{"formula": "monoclinic Cd2Hg2Se3S", "sg": "#5", "xc": "HSE", "me* [m_e]": 0.07}
{"formula": "monoclinic Sn2PbO6", "sg": "#8", "xc": "GGA-PBEsol", "volume [Å3/atom]": 13.5}
{"formula": "trigonal NbMo2Se2Te4", "sg": "#156", "case": "pressure: 4.5 GPa", "xc": "r2SCAN+rVV10", "change in cell volume [%]": -8.755}
{"formula": "rhombohedral MgCd2Zn2O5", "sg": "#160", "case": "ε_biax = +1% in the (10-10) plane", "xc": "AM05", "calculated minimum direct band gap [eV]": 0.319}